Compound	Case	Method	Average Co–O(hydroxide) bond length [Å]	Co–water bond distance (avg.) [Å]	avg. no. of H-bonds donated to outer H₂O	Mean count of accepted hydrogen bonds from outer-sphere water
[Co(OH)2(H2O)4](aq)	octahedral coordination, spin quartet	B3LYP-D4/C-PCM with 12 explicit outer waters	2.029	2.272	9.5	7